DFT results

thortveitite-type cadmium pyroarsenate (space group C2/m, No. 12), N_O (site 2 of 3), 1 in 21 by DFT (PBE) -> lattice constant a 7.103 Å, lattice constant b 9.256 Å, lattice constant c 4.982 Å, mean distance from the doped site to its 2 nearest neighbours 1.781 Å, change in volume per atom 0.272 %
manganese(II) selenide (space group R-3m, No. 166) by DFT (PBEsol) -> lattice constant a 3.751 Å, lattice constant c 9.147 Å
GaAlN2 (space group Pmn21, No. 31) by DFT (PBE) -> lattice constant a 3.172 Å, lattice constant b 5.495 Å, lattice constant c 5.136 Å, density 4.627 g/cm³, mean distance to the nearest neighbour 1.915 Å, mean distance from Ga to its 4 nearest neighbours 1.965 Å
Pt5Cu3Al2 (space group C2/m, No. 12), Pb_Pt (next to 6 Cu and 6 Pt), 1 in 15 by DFT (PBEsol) -> lattice constant a 4.859 Å, lattice constant b 14.04 Å, lattice constant c 4.449 Å, mean distance from the doped site to its 12 nearest neighbours 2.780 Å, change in volume per atom 2.221 %
HgAl2S4 (space group P-42m, No. 111), Cl_S, 12.5% Cl by DFT (PBE) -> lattice constant a 5.221 Å, lattice constant c 6.405 Å, mean distance from the doped site to its 3 nearest neighbours 2.697 Å, change in volume per atom 7.327 %
YSc4N5 (space group I4/m, No. 87), O_N (next to 4 Sc and 2 Y), 5% O by r2SCAN meta-GGA -> lattice constant a 7.257 Å, lattice constant c 4.594 Å, mean distance from the doped site to its 6 nearest neighbours 2.348 Å, change in volume per atom -0.346 %
HfTiS2Se2 (space group Pm) by PBE+D3(BJ) -> lattice constant a 5.844 Å, lattice constant b 3.548 Å, lattice constant c 6.142 Å, density 5.848 g/cm³, mean distance to the nearest neighbour 2.491 Å, β of the conventional cell 90.67 °
4H-silicon carbide by DFT (PBE) -> lattice constant a 3.093 Å, lattice constant c 10.12 Å; vs measured: a = 3.073, c = 10.115 Å (4H)
TiSi2O6 (space group C222, No. 21), In_Ti, 1 in 4 by DFT (PBE) -> lattice constant a 5.177 Å, lattice constant b 9.653 Å, lattice constant c 5.883 Å, mean distance from the doped site to its 4 nearest neighbours 2.030 Å, change in volume per atom 2.143 %
CeCuZnP2 (space group P3m1, No. 156), Hf_Ce, 16.7% Hf by DFT (PBE) -> lattice constant a 3.993 Å, lattice constant c 6.605 Å, mean distance from the doped site to its 12 nearest neighbours 3.037 Å, change in volume per atom -2.308 %
SiGe (space group C2/c, No. 15) by DFT (PBEsol) -> lattice constant a 7.858 Å, lattice constant b 7.857 Å, lattice constant c 6.800 Å, density 3.900 g/cm³, mean distance to the nearest neighbour 2.381 Å, β of the conventional cell 125.2 °
SiSe2 (space group P21/c), Cl substituting for Se (site 1 of 4), 3.12% Cl by r2SCAN+D3(BJ) -> lattice constant a 6.289 Å, lattice constant b 17.18 Å, lattice constant c 6.183 Å, mean distance from the doped site to its 2 nearest neighbours 2.601 Å, change in volume per atom 0.906 %
Ga3SbAs2 (space group P3m1, No. 156) by DFT (PBE) -> lattice constant a 4.188 Å, lattice constant c 10.26 Å, density 5.123 g/cm³, mean distance to the nearest neighbour 2.525 Å, shortest distance between two atoms 2.492 Å
cubic Laves phase Au2Pb by DFT (PBE) -> lattice constant a 8.110 Å; vs measured: a = 7.897 Å (MgCu2 type)
zinc-blende GaP (space group F-43m) by DFT (PBE) -> lattice constant a 5.503 Å, density 4.013 g/cm³, mean distance to the nearest neighbour 2.383 Å, mean distance from Ga to its 4 nearest neighbours 2.383 Å; vs measured: a = 5.447 Å (cubic, 77 K), density = 4.138 g/cm³ (zinc blende)
Mo3ReS8 (space group Pmm2, No. 25), Br_S (site 1 of 4), 12.5% Br by PBE+D3(BJ) -> lattice constant a 3.147 Å, lattice constant b 12.36 Å, lattice constant c 5.455 Å, mean distance from the doped site to its 3 nearest neighbours 2.660 Å, change in volume per atom 2.945 %